First-principles data

Compound, System, Method, Remark, Electronic energy of the quartet relative to the doublet [eV]
gaseous RhBr⁻, "doublet, anion of: rhodium monobromide", B2GP-PLYP-D3(BJ)//ωB97X-D3(BJ), -, 0.20
gaseous Ti(C5Me5)(OMe)⁻, "doublet, anion of: methoxo(pentamethylcyclopentadienyl)titanium", PBE0-D3(BJ)//ωB97X-D3(BJ), a ground state's spin is unsure; more diffuse functions might bind the anion more, -0.06
gaseous IrBr4, name: iridium tetrabromide, B2GP-PLYP-D3(BJ)//ωB97X-D3(BJ), a ground state's spin is unsure, 0.13
gaseous MoCpMe(CO)⁻, "doublet, anion of: carbonyl(cyclopentadienyl)(methyl)molybdenum", PBE0-D3(BJ)//ωB97X-D3(BJ), -, 0.37
gaseous MnBr(CO)3⁻, "doublet, anion of: bromotricarbonylmanganese", ωB97M-V//ωB97X-D3(BJ), -, 0.25
gaseous Rh(OAc)⁺, "doublet, cation of: (acetato)rhodium", B2GP-PLYP-D3(BJ)//ωB97X-D3(BJ), -, 0.40
gaseous RuO2(OH), name: hydroxodioxoruthenium, r²SCAN-D4//ωB97X-D3(BJ), -, 0.40
gaseous WF3(OH)⁻, "doublet, anion of: trifluoro(hydroxo)tungsten", PBE0-D3(BJ)//ωB97X-D3(BJ), -, 0.10
gaseous Mo(O)H2⁻, "doublet, anion of: dihydridooxomolybdenum", PBE0-D3(BJ)//ωB97X-D3(BJ), a ground state's spin is unsure, -0.13
gaseous MnMe(CO)3⁻, "doublet, anion of: tricarbonyl(methyl)manganese", r²SCAN-D4//ωB97X-D3(BJ), -, 0.45
gaseous RuH4⁺, "doublet, rearranged, cation of: ruthenium tetrahydride", B2GP-PLYP-D3(BJ)//ωB97X-D3(BJ), -, 0.04
gaseous OsOCl2⁻, "doublet, anion of: dichlorooxoosmium", PBE0-D3(BJ)//ωB97X-D3(BJ), -, 0.32
gaseous ZrFCl⁻, "doublet, anion of: chlorofluorozirconium", ωB97M-V//ωB97X-D3(BJ), a ground state's spin is unsure, 0.41
gaseous PdF4⁺, "doublet, in loosely held pieces, cation of: palladium tetrafluoride", PBE0-D3(BJ)//ωB97X-D3(BJ), a ground state's spin is unsure, -0.47
gaseous W(CO)3(PH3)⁺, "doublet, cation of: tricarbonyl(phosphine)tungsten", PBE0-D3(BJ)//ωB97X-D3(BJ), -, 0.42
gaseous RhCl2(NH2)⁻, "doublet, anion of: amidodichlororhodium", B2GP-PLYP-D3(BJ)//ωB97X-D3(BJ), -, 0.54
gaseous RhOCl2, name: dichlorooxorhodium, r²SCAN-D4//ωB97X-D3(BJ), -, 0.46
gaseous Mo(NMe2)4⁻, "doublet, anion of: tetrakis(dimethylamido)molybdenum", r²SCAN-D4//ωB97X-D3(BJ), the ion is at best metastable, 0.16
gaseous HfCpMe⁻, "doublet, anion of: (cyclopentadienyl)(methyl)hafnium", B2GP-PLYP-D3(BJ)//ωB97X-D3(BJ), spin-contaminated, 0.51
gaseous PtOF2⁻, "doublet, anion of: difluorooxoplatinum", r²SCAN-D4//ωB97X-D3(BJ), -, 0.37
gaseous MoCl2(CO)2⁺, "doublet, cation of: dicarbonyldichloromolybdenum", PBE0-D3(BJ)//ωB97X-D3(BJ), -, 0.44
gaseous Zr(OMe), name: methoxozirconium, ωB97M-V//ωB97X-D3(BJ), -, 0.39
gaseous RuF4⁺, "doublet, cation of: ruthenium tetrafluoride", ωB97M-V//ωB97X-D3(BJ), a ground state's spin is unsure, 0.25
gaseous IrMeCl, name: chloro(methyl)iridium, r²SCAN-D4//ωB97X-D3(BJ), a ground state's spin is unsure, 0.06
gaseous PtO⁻, "doublet, anion of: platinum monoxide", r²SCAN-D4//ωB97X-D3(BJ), -, 0.25
gaseous CoMe(CO)2⁺, "doublet, cation of: dicarbonyl(methyl)cobalt", r²SCAN-D4//ωB97X-D3(BJ), a ground state's spin is unsure, 0.34
gaseous Ir(O)H⁻, "doublet, anion of: hydridooxoiridium", PBE0-D3(BJ)//ωB97X-D3(BJ), -, 0.47
gaseous Ti(NEtMe)2⁻, "doublet, anion of: bis(ethylmethylamido)titanium", B2GP-PLYP-D3(BJ)//ωB97X-D3(BJ), -, 0.22
gaseous CoMe(CO)3⁺, "doublet, cation of: tricarbonyl(methyl)cobalt", ωB97M-V//ωB97X-D3(BJ), -, 0.43
gaseous Fe(CO)4(OH2)⁺, "doublet, cation of: aquatetracarbonyliron", B2GP-PLYP-D3(BJ)//ωB97X-D3(BJ), -, 1.01
gaseous Mo(PF3)3⁺, "doublet, cation of: tris(trifluorophosphine)molybdenum", ωB97M-V//ωB97X-D3(BJ), -, 0.20
gaseous RhF2(OH)⁺, "doublet, cation of: difluoro(hydroxo)rhodium", PBE0-D3(BJ)//ωB97X-D3(BJ), a ground state's spin is unsure, 0.05